DFT results

When neutral antisite titanium on the strontium sublattice (site 2 of 2) in Ti2NbSr3O9 (No. 164) (30-atom host supercell) is calculated with r2SCAN meta-GGA, the density of states within about 0.4 eV of the Fermi level is 0.239 states/eV per atom.

We ran HISS on Sn4ZnNi2 (No. 12) and found that its density of states within about 0.4 eV of the Fermi level is 0.272 states/eV per atom.

We ran DFT (PBEsol) on Au5AgTi4 (No. 65) and found that its density of states within about 0.4 eV of the Fermi level is 0.988 states/eV per atom.

When nitrogen substituting for carbon (next to 2 Ta and 4 Ti) in Ta3Ti5C4 (No. 8) (1 out of 8) is calculated with MS1, the density of states within about 0.4 eV of the Fermi level is 0.614 states/eV per atom.

When calcium substituting for yttrium in AlGa5Y (No. 123) (with 16.7% calcium) is calculated with HSE06 hybrid DFT (remark: doubtful: the k-mesh, or the interpolation on it, may be too coarse), the density of states within about 0.4 eV of the Fermi level is 0.301 states/eV per atom.

When nickel substituting for chromium (next to 2 Cr and 6 V) in Mn2Cr3V3 (No. 47) (1 out of 12) is calculated with SOGGA, the density of states within about 0.4 eV of the Fermi level is 0.733 states/eV per atom.

We ran HISS on neutral carbon in an interstitial position in SnAlGa5 (No. 123) (28-atom host supercell) and found that its density of states within about 0.4 eV of the Fermi level is 0.349 states/eV per atom.

When oxygen substituting for sulfur (3-fold site) in lacunar spinel AlV4S8 (No. 216) (with 12.5% oxygen) is calculated with MS-PBEl, the density of states within about 0.4 eV of the Fermi level is 0.213 states/eV per atom, the spin polarisation near the Fermi level is 3.81 %, the net spin moment of the cell is 4.998 μB and the largest spin moment on one atom is 1.665 μB.

We ran r2SCAN+SOC on Ca3LaPd4 (P4/mmm) and found that its density of states within about 0.4 eV of the Fermi level is 0.352 states/eV per atom.

We ran r2SCAN+D3(BJ)+SOC on a neutral gold vacancy defect in In4AuIrSr2 (No. 38) (32-atom host supercell) and found that its density of states within about 0.4 eV of the Fermi level is 0.469 states/eV per atom.

When A15 Mo3Ge (Pm-3n) is calculated with mBEEF, the density of states within about 0.4 eV of the Fermi level is 0.489 states/eV per atom.

When vanadium substituting for tantalum in Al4Co2TaTi (No. 99) (1 out of 4) is calculated with rev-vdW-DF2, the density of states within about 0.4 eV of the Fermi level is 0.713 states/eV per atom.